Computed values

Task: estimate the PBEsol on HSE06 geometries result for a native oxygen interstitial complexed with a native oxygen interstitial in cubic Y2O3 (charge -1, spin 1/2, about C1 symmetry, nucleus: Y with 7 O at 2.26 to 2.36 Å, 2.26 Å from the atom with the most spin) (remark: this charge is never the stable one; the isotropic part lacks core polarization).
Answer: isotropic part of the ⁸⁹Y hyperfine tensor 6.22 MHz and axial component b of the ⁸⁹Y hyperfine tensor (where A∥ = a + 2b) -0.62 MHz

Q: What does PBEsol on HSE06 geometries give for La on Al's site next to Y on Al's site in alpha-Al2O3 (space group R-3c) (charge -1, spin 1/2, about C1 symmetry, nucleus: Y with 7 O at 2.08 to 3.04 Å, part of the defect and with the most spin) (remark: hardly checked against measurements for such a metal; the orbital term is left out, and may be large; the isotropic part lacks core polarization)?
A: The isotropic part of the ⁸⁹Y hyperfine tensor is -88.0 MHz and the axial component b of the ⁸⁹Y hyperfine tensor (where A∥ = a + 2b) is -6.61 MHz.